compound; space group; theory; calculated bandgap energy [eV]
Li3Te2; P4mm; HSE06; 0.0